When Zn2Ti5N3 (R-3m) is calculated with r2SCAN, the ρ(300 K) for 8 nm × 8 nm wire (r2SCAN, SOC-corrected where applicable) is 59.4 μΩ cm, the electron transport relaxation time τtr at 300 K (Drude model, r2SCAN, incl. any SOC correction) is 14.3 fs, the phonon-limited resistivity at 77 K from the Ziman formula (r2SCAN, including any spin-orbit correction) is 6.21 μΩ cm, the Drude plasma frequency from r2SCAN, SOC-corrected where applicable is 2.57 eV, the phonon-limited TCR at 300 K (r2SCAN, including any SOC correction) is 0.412 % per K and the resistivity anisotropy ρ_max/ρ_min is 2.95. We ran r2SCAN on Sr5Ge2Bi (I4/mcm) and found that its width of the hyperbolic energy window is 0.00 eV, its CIELAB chroma C*ab is 4, its L* is 73, its a* value is -4, its yellowness (b*) is 0.0 and its solar absorptivity of a planar surface is 60 %.